DFT results

formula & symmetry & case & method & remark & result \\
\hline
wurtzite GaN & P63mc & Zn on Ga's site next to a vacancy of Ga, net spin 2 μB at charge 0 and 3 μB at charge -1, in a metastable form at charge 0 & DD-r2SCAN & the same atoms are lower as another defect; may be a broken-symmetry spin state; the spin is unsure; the carrier changes its orbital on the way; such barriers missed their lab check, and real ones can be far lower & hole capture barrier from Marcus theory (initial charge state -1) 0.34 eV \\
amorphous In-Ga-O with In:Ga = 1:1 & - & O atom (bonded to 1 In and 2 Ga; 2.88 Å from the defect) at an O vacancy (charge +2; the missing O was bonded to 1 In and 2 Ga; nearest metals Ga at 1.8 Å, In at 1.9 Å, Ga at 2.9 Å, Ga at 3.2 Å and In at 3.7 Å) & HSE06 on r2SCAN geometries & such values missed their lab check; a learned potential made the glass & ¹⁷O quadrupole coupling constant (C_Q) 5.79 MHz \\
monoclinic ZrO2 & - & Os dopant on a Zr site (Os_{Zr}), charge +2, spin 1, about C1 symmetry, nucleus: O with 1 Os at 1.93 Å and 2 Zr at 2.19 to 2.21 Å, 1.93 Å from the atom with the most spin & HSE06 & - & ¹⁷O Fermi contact term -6.56 MHz; axial component of the ¹⁷O hyperfine tensor, (A∥ − A_iso)/2 -10.6 MHz; e²qQ/h for ¹⁷O -6.15 MHz; ηQ 0.25; ∫(ρ↑ − ρ↓) dV over the atom's Voronoi cell 0.179 electrons; PAW-sphere s spin population of the atom 0.003 electrons \\
WS2 & - & knocked-on tungsten atom, 2H phase, S coordination 6, 150 atoms, 0 K, r2SCAN+rVV10 a and c, recoil ~3° from the direction opposite one bond, 42° from the nearest bond, polar angle 47° from c, impact parameter 1.3 Å relative to the S atom 3.8 Å ahead, one trajectory, recoil energy 20.6 eV & HSE06 on r2SCAN geometries & not checked against measurements & highest potential energy of any trajectory frame, referenced to the ideal crystal 16.48 eV \\